Calculated properties

Compound & Symmetry & Case & Theory & Result & experimental value \\
\hline
As1 Ga1 In1 P1 & I2₁2₁2₁ & - & PBE & longitudinal speed of sound in a polycrystal 4.723 km/s; transverse speed of sound in a polycrystal 2.711 km/s; elastic Debye temperature 306.9 K & - \\
HfCrN2 & P-3m1 & - & PBEsol & density of states within about 0.2 eV of the Fermi level 0.344 states/eV per atom; mean Fermi velocity 3.439 10⁵ m/s; spin polarisation near the Fermi level 30.86 %; largest spin moment on one atom 2.181 μB & - \\
wurtzite AlP & - & uniaxial [11̄00] strain of -1% & PBEsol & lowest optical phonon at the zone centre (negative if imaginary) 97.89 cm⁻¹; mean electronic relative permittivity 8.392; long-wavelength refractive index (mean over directions) 2.897 & unstrained AlP (sphalerite, F-43m): electronic permittivity = 7.5 (derived from refractive index measurements); unstrained AlP (zinc-blende, F-43m): refractive index = 2.99 (at 500 nm) \\
indium gallium aluminum nitride InGaAlN₃ & P6₃mc & - & PBEsol & mean electron mass 0.14 electron masses & - \\